{"compound": "N₅Ti₄Zr", "space_group": "I4/m, no. 87", "system": "(001) facet, 8.6 Å thick layer", "method": "DFT-PBEsol", "surface energy γ [J/m^2]": 1.48}
{"compound": "SrY2B2O7", "space_group": "R32", "method": "SevenNet-0 (machine-learned potential)", "bulk modulus K [GPa]": 61}